DFT results

r²SCAN predicts that Nd7CO10 (P-1) has a density of 6.98 g/cm³ and an energy above competing phases of 42 meV/atom.
HSE gives Cs3LuH6 (P-1) a theoretical band gap of 3.71 eV.
r²SCAN gives Co2Pd2Pt (I4/mmm) a bulk modulus of 203 GPa.
r2SCAN+rVV10 predicts that AgAlS2 (0 0 1) (P-4m2) (remark: may be polar) has a surface energy of 1.40 J/m2.
r2SCAN+rVV10 gives Sc3ZrSi3Bi (Cmcm) a bulk modulus of 90 GPa.
r²SCAN predicts that Ca2CuNbO6 (P2_1/c) has a density of 4.84 g/cm³ and a cohesive energy of 5.72 eV/atom.
r²SCAN predicts that Gd2Ge2O7 (P1) (remark: the magnetic order is undecided) has a largest atomic moment of 6.88 μB, a magnetisation of 0.00 T and a lead of parallel spins over the best other order of -1 meV per magnetic atom.
LDA gives Ni4GaSi7 (P-43m) a net magnetic moment of 0.00 μB/atom.